Simulation summary

Ge, point defect P(Ge), charge +1
functional: DFT-HSE06
P-Ge bond length (4 nearest Ge atoms): 2.43 Å
spring constant along the P–Ge axis for each of the 4 nearest Ge atoms: 5.2 eV/Å²